Computed values

Calculations on non-polar orthorhombic HfO<sub>2</sub> (space group Pbcn) co-doped with 6.25 cat.% Sr and 6.25 cat.% Mo (stress-free, one quasi-random Hf28Sr2Mo2O64 cell) with r2SCAN+rVV10 yield an average Bader charge per Sr atom of 1.61 e, an average Bader charge per Hf atom of 2.73 e, an average Bader charge per Mo atom of 2.88 e and an average Bader charge per O atom of -1.33 e.